First-principles data

According to PBEsol, LaIrGe2Sn [I4mm] has a lowest q = 0 optical phonon frequency ν_opt (minus sign if imaginary) of 72.80 cm^-1.
According to SevenNet-0 (machine-learned potential), Mg2Sc2Cu [I4/mmm] (-1.5% uniaxial strain along [100], other dimensions held) has a lowest q = 0 optical phonon frequency ν_opt (minus sign if imaginary) of 96.39 cm^-1.
At the r2SCAN+rVV10 level, ZrW3S7Se [P3m1] shows a lowest q = 0 optical phonon frequency ν_opt (minus sign if imaginary) of 20.62 cm^-1.
At the PET-OMAD-S (machine-learned potential) level, Rb3PSe4 [I-43m] shows a lowest q = 0 optical phonon frequency ν_opt (minus sign if imaginary) of 42.02 cm^-1.
At the PET-OMat-S (machine-learned potential) level, LiTlRuH6 [P312] shows a lowest q = 0 optical phonon frequency ν_opt (minus sign if imaginary) of 74.18 cm^-1.
At the r²SCAN level, Fr2Ag3I2Br3 [C2/m] shows a lowest q = 0 optical phonon frequency ν_opt (minus sign if imaginary) of -29.96 cm^-1, an average high-frequency dielectric constant of 3.664 and a zero-frequency electronic refractive index (directional average) of 1.914.
At the r²SCAN level, BaCaF2 [R-3m] (+1.6% uniaxial strain along [11-20]) shows a lowest q = 0 optical phonon frequency ν_opt (minus sign if imaginary) of 108.1 cm^-1.
According to r²SCAN, Ga4AlBAs6 [P3m1] has a lowest q = 0 optical phonon frequency ν_opt (minus sign if imaginary) of 42.61 cm^-1, a κ_l,avg (300 K) of 17.63 W m-1 K-1, a 300 K lattice thermal conductivity (LTC) transverse to the c axis of 19.32 W m-1 K-1 and a lattice thermal conductivity (κ_xx + κ_yy + κ_zz)/3 at 300 K with one isotope per element of 17.91 W m-1 K-1.
According to MACE-MPA-0 (machine-learned potential), VAu [P4/mmm] has a lowest q = 0 optical phonon frequency ν_opt (minus sign if imaginary) of 121.2 cm^-1.
At the SOGGA level, cubic Laves phase YbCo2 (remark: doubtful) shows a lowest q = 0 optical phonon frequency ν_opt (minus sign if imaginary) of 113.0 cm^-1.
At the PBEsol level, CrNi2 [Cmcm] shows a lowest q = 0 optical phonon frequency ν_opt (minus sign if imaginary) of 171.3 cm^-1.
According to PBEsol, TiTa4Mo [C2/m] (-1.5% uniaxial strain along [100]) has a lowest q = 0 optical phonon frequency ν_opt (minus sign if imaginary) of 103.6 cm^-1.
At the PET-OMat-S (machine-learned potential) level, Cs3LaLu2S6 [Cm] shows a lowest q = 0 optical phonon frequency ν_opt (minus sign if imaginary) of 49.08 cm^-1.
At the Stillinger-Weber (force field) level, CdZn2Se3 [P3m1] (at 4.5 GPa) shows a lowest q = 0 optical phonon frequency ν_opt (minus sign if imaginary) of 67.43 cm^-1.
At the r²SCAN level, Ga3BNAs3 [Amm2] shows a lowest q = 0 optical phonon frequency ν_opt (minus sign if imaginary) of 78.75 cm^-1.
At the r²SCAN level, Al4P2BiSb [P-4m2] shows a lowest q = 0 optical phonon frequency ν_opt (minus sign if imaginary) of 53.60 cm^-1.